electron-induced dipolar dissociation of gaseous TiOBr into O⁻ and TiBr⁺ by B2GP-PLYP-D3(BJ)//ωB97X-D3(BJ) (remark: not checked against measurements) => thermochemical threshold Eth(0 K) 12.75 eV